[r2SCAN meta-GGA] AlMnTi2 (F-43m): density = 4.69 g/cm³, energy above competing phases = -71 meV/atom, cohesive energy = 4.42 eV/atom, states at Fermi level = 0.05 per eV per atom
[r2SCAN meta-GGA] Gd2O5Ru (C2/c): density = 7.81 g/cm³, energy above competing phases = 98 meV/atom, cohesive energy = 6.30 eV/atom
[r2SCAN+rVV10] SnTe3Tl4 (I4/mcm): density = 8.63 g/cm³, energy above competing phases = 5 meV/atom, cohesive energy = 2.88 eV/atom; vs observed: density = 8.53 g/cm³ (tetragonal, directly measured)
[r2SCAN meta-GGA] AsI2RbSr2 (P-3m1): density = 4.10 g/cm³, energy above competing phases = 19 meV/atom, cohesive energy = 3.31 eV/atom
[r2SCAN meta-GGA] Al5Fe2Ge3 (R-3m): density = 4.51 g/cm³, energy above competing phases = 198 meV/atom, cohesive energy = 3.86 eV/atom, states at Fermi level = 0.40 per eV per atom
[r2SCAN meta-GGA] Ti5Cr2C7 (P-1): density = 5.22 g/cm³, energy above competing phases = 51 meV/atom, cohesive energy = 6.63 eV/atom, states at Fermi level = 0.29 per eV per atom
[r2SCAN+rVV10] AlFeSb (I4/mmm): density = 6.14 g/cm³, energy above competing phases = 238 meV/atom, cohesive energy = 3.77 eV/atom, states at Fermi level = 0.40 per eV per atom
[r2SCAN meta-GGA] CHf2 (Fd-3m): density = 12.41 g/cm³, cohesive energy = 7.55 eV/atom, states at Fermi level = 0.321 per eV per atom
[r2SCAN meta-GGA] Al2Co3Ga2 (R-3m): density = 6.81 g/cm³, energy above competing phases = 92 meV/atom, cohesive energy = 4.17 eV/atom, states at Fermi level = 0.46 per eV per atom
[r2SCAN meta-GGA] CoFeIrMo2Pt3 (P4mm): density = 15.71 g/cm³, energy above competing phases = 88 meV/atom, cohesive energy = 5.85 eV/atom, states at Fermi level = 0.57 per eV per atom
[r2SCAN meta-GGA] Au6MnZn (C2/m): density = 16.09 g/cm³, energy above competing phases = 14 meV/atom, cohesive energy = 3.33 eV/atom, states at Fermi level = 0.28 per eV per atom
[r2SCAN meta-GGA] ZnGa2TiO6 (C2/m), no spin: density = 5.40 g/cm³, cohesive energy = 5.22 eV/atom
[r2SCAN+rVV10] S5TaY2 (P-3): density = 4.61 g/cm³, energy above competing phases = 59 meV/atom, cohesive energy = 5.96 eV/atom, states at Fermi level = 0.22 per eV per atom
[r2SCAN meta-GGA] Ga7B3 (C2/m): density = 5.28 g/cm³, energy above competing phases = 127 meV/atom, cohesive energy = 3.72 eV/atom, states at Fermi level = 0.19 per eV per atom
[r2SCAN+rVV10] MoPNSe3 (P1): density = 4.85 g/cm³, energy above competing phases = 96 meV/atom, cohesive energy = 4.16 eV/atom
[r2SCAN+rVV10] O5PmScSi (P-1): density = 5.07 g/cm³, energy above competing phases = 0 meV/atom
[r2SCAN meta-GGA] F4N2O2Pd (Cmce): density = 3.00 g/cm³, cohesive energy = 3.28 eV/atom
[r2SCAN meta-GGA] MoCr2Al8 (C2/m): density = 4.27 g/cm³, energy above competing phases = 50 meV/atom, cohesive energy = 3.97 eV/atom, states at Fermi level = 0.36 per eV per atom
[r2SCAN+rVV10] zinc tin antimonide (P2/m): density = 5.55 g/cm³, cohesive energy = 2.69 eV/atom, states at Fermi level = 0.03 per eV per atom; vs observed: ZnSnSb2 (phase not stated): density = 5.72 g/cm³ (298 K, pycnometry)
[r2SCAN meta-GGA] Mn3Pd4Sn (Im-3m): density = 9.35 g/cm³, energy above competing phases = 50 meV/atom, cohesive energy = 4.16 eV/atom, states at Fermi level = 0.50 per eV per atom
[r2SCAN meta-GGA] Mn2SSe (Pmma): density = 3.96 g/cm³, energy above competing phases = 65 meV/atom, cohesive energy = 3.95 eV/atom
[r2SCAN meta-GGA] Mg6CoFe17O31N (P1): density = 4.64 g/cm³, energy above competing phases = 63 meV/atom, cohesive energy = 5.19 eV/atom
[r2SCAN meta-GGA] Ga6MnN6V11 (P31m): density = 6.60 g/cm³, energy above competing phases = 24 meV/atom, cohesive energy = 5.02 eV/atom, states at Fermi level = 0.49 per eV per atom
[r2SCAN+U] GaO3V (R-3): density = 5.64 g/cm³, energy above competing phases = 32 meV/atom